First-principles data

formula & symmetry & system & functional & result \\
\hline
TlPb2O2Cl3 (001) & C2/m & - & optB86b-vdW & surface formation energy 0.33 J m⁻² \\
LaSbSe & I4/mmm & - & r²SCAN+rVV10 & density ρ 6.73 g/cm3; energy relative to competing phases 20 meV/atom; cohesive energy of the solid 5.00 eV atom⁻¹; DOS(E_F) 0.09 per eV per atom \\
CuAl2-type FeGe2 & - & - & r2SCAN meta-GGA & magnetic moment per atom 0.00 μB per atom \\
CsWPt5Tl2 & P4/mmm & (001) surface, another cut & r²SCAN+rVV10 & surface formation energy 0.71 J m⁻² \\